DFT results

crystal & symmetry & case & theory & result \\
\hline
ordered Sn0.25Si0.25Ge0.5 & Pmm2 & P = 4.5 GPa & r2SCAN & lattice constant a 4.033 angstrom; lattice parameter b 4.052 angstrom; unit cell dimension c 5.751 angstrom; volumetric mass density 5.160 g/cm^3; avg. NN distance r_NN 2.442 angstrom; shortest Si–X distance (X in the first shell) 2.401 angstrom \\
CaCuAl & P-62m & - & r2SCAN & lattice constant a 7.023 angstrom; unit cell dimension c 4.164 angstrom; volumetric mass density 3.658 g/cm^3; avg. NN distance r_NN 2.760 angstrom; min. NN distance for Cu 2.633 angstrom \\
ZnSiPAs & I212121 & - & HSE06 & lattice constant a 5.491 angstrom; lattice parameter b 5.536 angstrom; unit cell dimension c 10.70 angstrom; volumetric mass density 4.070 g/cm^3; avg. NN distance r_NN 2.321 angstrom \\
InGaAl2N3As & Pm & - & PBEsol & lattice constant a 5.649 angstrom; lattice parameter b 3.307 angstrom; unit cell dimension c 6.090 angstrom; volumetric mass density 5.193 g/cm^3; avg. NN distance r_NN 2.038 angstrom; angle β between the conventional lattice vectors a and c 92.59 degrees \\